Simulation summary

* V_O+H near the a-Al₂O₃/SnO(001) interface, within SnO, 2.7 Å from interface no. 1: HISS (remark: one site in one model; shallow levels aren't counted; the passivant doesn't stay bonded at the defect; includes a wider rearrangement of the stack; its depth differs with its charge) thermodynamically stable charge state for all Fermi levels in the SnO gap 3 e